Computed values

MACE-MPA-0 (machine-learned potential) predicts that Mg₂SnZn₂O₅ in R3m, No. 160 has an elastic constant C11 of 87.85 GPa, an elastic constant C12 of 142.9 GPa, an elastic constant C13 of 50.65 GPa, an elastic constant C33 of 197.2 GPa and an elastic constant C44 of -146.3 GPa. DFT-PBE predicts that SiSn in Pm-3m, No. 221 has a formation energy of 0.47 eV/atom. GW (G₀W₀@PBE) gives stannic sulfide in I-42d, No. 122 a theoretical band gap of 2.94 eV. Measurements on SnS2 (2H, P-3m1) find a band gap of 2.2 eV (indirect). DFT-PBE predicts that Ge₇Si₅ in P3m1, No. 156 (under biaxial strain of +3% in the (10-10) plane) has a volume of 23.4 Å³/atom. DFT-PBEsol gives HfZrSn2Se8 in C2 (-3% biaxial strain in the (010) plane) a longest distance from Sn to its first shell of neighbours of 2.556 Å and a strain normal to the (010) plane of 3.115 %. DFT (LDA) predicts that tin(II) oxide in Pmn2₁, No. 31 (under biaxial strain of -1% in the (010) plane) has a hole mass (harmonic mean over directions) of 0.801 m_e, an energy relative to the unstrained cell of 1.006 meV/atom and a mean in-plane stress, positive in tension of -0.921 GPa. DFT-PBE gives gallium(III) antimonide-I (uniaxially strained by +2% along [111]) a volume of 30.3 Å³/atom. PW91 predicts that silicon(IV) oxide in Pna2₁, No. 33 (uniaxially strained by +1.5% along [001]) (remark: doubtful) has a hole mass (harmonic mean over directions) of 3.140 m_e. HSEsol gives MoWTe₄ in P-6m2, No. 187 a theoretical smallest direct gap of 1.381 eV. DFT-PBE predicts that CoFe in P-6m2 (-1.5% biaxial strain in the (0001) plane) has a lattice constant a of 2.462 Å, a lattice constant c of 4.248 Å, a density of 8.550 g/cm³, a mean distance to the nearest neighbour of 2.462 Å, a shortest distance from Fe to its first shell of neighbours of 2.462 Å and a longest distance from Fe to its first shell of neighbours of 2.556 Å. As measured, unstrained CoFe (wairauite, Pm-3m) has a density of 8.2 g/cm³. DFT-PBEsol predicts that ilmenite-type MgSnO3 in R-3 (-0.5% biaxial strain in the (0001) plane) has an electron effective mass of 0.29 m_e. MACE-MPA-0 (machine-learned potential) gives InGa₂AlS₆ in R3, No. 146 (remark: without LO-TO splitting) a highest zone-center phonon of 336 cm-1. DFT-PBEsol gives HfTiNbN3 in P3m1 (-2.4% biaxial strain in the (0001) plane, other dimensions held) a density of states within about 0.2 eV of the Fermi level of 0.379 states/eV per atom, an energy relative to the unstrained cell of 26.70 meV/atom and a mean in-plane stress, positive in tension of -17.93 GPa. DFT-PBEsol gives a sheet of PtS2 a lattice constant a of 3.536 Å, a mean distance to the nearest neighbour of 2.377 Å and a height between the outermost atoms of 2.434 Å. DFT-PBEsol predicts that iron monosilicide in Fm-3m, No. 225 (remark: not the ground state) has a magnetic moment of 0.59 μB/atom. When FeSi (phase not stated) is measured, the saturation moment per atom is 0.1 μB (5 K, disordered alloy, per Fe atom, magnetisation measurements). DFT-PBE predicts that LaTaP₂Br₂ in R-3m, No. 166 has a density of 6.012 g/cm³, a mean distance to the nearest neighbour of 2.674 Å, a lattice constant a of 4.959 Å, a lattice constant c of 21.07 Å and a mean distance from the Br site to its 6 nearest neighbours of 2.914 Å. DFT-PBE predicts that NiCu₂Zn in P4/mmm, No. 123 (uniaxially strained by -3% along [001]) has a lowest optical phonon at the zone centre (negative if imaginary) of 157.6 cm⁻¹. Tersoff (force field) gives SiGe in P-6m2, No. 187 (under biaxial strain of +1.6% in the (10-10) plane) an energy relative to the unstrained cell of 6.055 meV/atom and a mean in-plane stress, positive in tension of 2.788 GPa. PBE+D3(BJ) gives HfSTe in P3m1, No. 156 a volume of 25.1 Å³/atom. DFT-PBEsol predicts that Mg₃Zn₂O₅ in R-3m, No. 166 (uniaxially strained by -3% along [1-100]) has a volume of 9.4 Å³/atom. DFT-PBEsol predicts that Sr2HfSnO6 in I4/m has an electron effective mass of 0.38 m_e. revPBE+D3(BJ) gives Cu₆AlSn in Pmm2, No. 25 (uniaxially strained by +3% along [001]) a density of states within about 0.2 eV of the Fermi level of 0.271 states/eV per atom. PBE+D3(BJ) gives ReSSe in P-6m2, No. 187 a density of states within about 0.2 eV of the Fermi level of 0.852 states/eV per atom, a shear modulus (Hill average) of 31.13 GPa, a Young's modulus (Hill average) of 72.70 GPa, an elastic constant C11 of 85.64 GPa, an elastic constant C12 of -8.62 GPa and an elastic constant C13 of 26.36 GPa. DFT-PBE gives YSc₄N₅ in Immm, No. 71 (under biaxial strain of -3% in the (001) plane) a longest distance from N to its first shell of neighbours of 2.366 Å and a strain normal to the (001) plane of 1.537 %. SevenNet-l3i5 (machine-learned potential) gives Zr₆NiTe₂ in P-62m, No. 189 a volume of 21.4 Å³/atom. DFT-PBEsol gives Ta3NbO10 in Pm a formation energy of -2.86 eV/atom. DFT-PBE gives InGa₃O₆ in Cm, No. 8 (under biaxial strain of -3% in the (010) plane) an electron effective mass of 0.22 m_e. rVV10 predicts that spinel dizinc stannate has a theoretical smallest direct gap of 0.443 eV. HSE06@PBE gives W₂SeTe₃ in P3m1, No. 156 (at 4.5 GPa) a theoretical smallest direct gap of 1.400 eV. DFT-r2SCAN predicts that 14H-carborundum in P3m1, No. 156 (under biaxial strain of +0.5% in the (10-10) plane) has an electron effective mass of 0.47 m_e. In the lab, unstrained SiC (6H, P63mc) shows an electron mass of 0.61 m_e. SevenNet-l3i5 (machine-learned potential) gives Al₇P₄As₂Sb in Cm, No. 8 a lowest optical phonon at the zone centre (negative if imaginary) of 64.06 cm⁻¹. DFT-PBEsol gives rock-salt lead monoselenide a longitudinal speed of sound in a polycrystal of 3.348 km/s, a transverse speed of sound in a polycrystal of 1.894 km/s and an elastic Debye temperature of 205.8 K. Experimentally, it has a longitudinal speed of sound of 3200 m/s (300 K, ultrasonic pulse-echo), a transverse speed of sound of 1760 m/s, or 1.76 km/s (NaCl type) and a Debye temperature of 138 K (200 K, calorimetric).